cubic Si (Fd-3m), platinum interstitial at the Lomer edge dislocation, Burgers vector 1/2⟨110⟩, line along ⟨110⟩, glide plane (001), core structure: 5/7 ring, one defect per 15.4 Å of line | dielectric-dependent r²SCAN hybrid on r²SCAN geometries (remark: the same calculation in r2SCAN missed its lab check; the crystal between the cell's cores is strongly sheared) | binding energy to the dislocation (positive if they attract, charge 0): 1.50 eV
cubic GaAs (F-43m), substitutional Ge on the Ga site at the Ga-core 90° Shockley partial, Burgers vector 1/6⟨112⟩, line along ⟨110⟩, glide plane (111), core structure: glide set, with the double-period reconstruction, one defect per 16.0 Å of line | HSE06 on r²SCAN geometries (remark: the same calculation in r2SCAN missed its lab check in Si; includes the potential of a charged line, which depends on the cell) | binding energy to the dislocation (positive if they attract, charge +1): 0.85 eV
hexagonal SiC (P6$_3$mc), interstitial He at the C core of the vacancy-type Frank partial dislocation, 4H polytype, b = 1/4[0001], u = ⟨11-20⟩, stacking-fault plane (0001), lowest-energy core model found, linear defect density 1 per 12.3 Å | r2SCAN (remark: this method missed its lab check in Si; the clean core has a lower form, which was corrected for; the core shifts or is rebuilt, so it depends on the defects' spacing) | binding energy to the dislocation (positive if they attract, charge 0): 0.64 eV
C (Fd-3m), C vacancy at the 30° Shockley partial, Burgers vector 1/6⟨112⟩, line along ⟨110⟩, glide plane (111), core structure: glide set, with its core atoms paired along the line, one defect per 10.1 Å of line | dielectric-dependent r²SCAN hybrid on r²SCAN geometries (remark: the same calculation in r2SCAN missed its lab check in Si) | binding energy to the dislocation (positive if they attract, charge -1): 2.22 eV
cubic Ge (Fd-3m), Fe_i at the 90° Shockley partial, Burgers vector 1/6⟨112⟩, line along ⟨110⟩, glide plane (111), core structure: glide set, with the double-period reconstruction, one defect per 16.1 Å of line | r2SCAN (remark: this method missed its lab check in Si) | binding energy to the dislocation (positive if they attract, Fermi level 0.02 eV above the valence band): 0.50 eV | binding energy to the dislocation (positive if they attract, Fermi level 0.24 eV above the valence band): 0.72 eV
hexagonal AlN (P6$_3$mc), germanium on the aluminum site at the undissociated basal-plane screw dislocation, Burgers vector 1/3⟨11-20⟩, line along ⟨11-20⟩, core structure: shuffle set, in the middle of a six-membered ring, one defect per 12.4 Å of line | HSE06 on r²SCAN geometries (remark: the same calculation in r2SCAN missed its lab check in Si) | binding energy to the dislocation (positive if they attract, Fermi level 0.27 eV above the valence band): 0.12 eV | binding energy to the dislocation (positive if they attract, Fermi level 5.28 eV above the valence band): 2.12 eV
cubic GaP (F-43m), interstitial H at the P-core 90° Lomer dislocation, Burgers vector 1/2⟨110⟩, line along ⟨110⟩, glide plane (001), core structure: 5/7 ring, one defect per 15.4 Å of line | r2SCAN (remark: this method missed its lab check in Si; may be much too strong, as the cell's other dislocations add to the shear; includes the potential of a charged line, which depends on the cell; the crystal between the cell's cores is strongly sheared) | binding energy to the dislocation (positive if they attract, Fermi level 0.34 eV above the valence band): 0.47 eV | binding energy to the dislocation (positive if they attract, Fermi level 1.14 eV above the valence band): 1.51 eV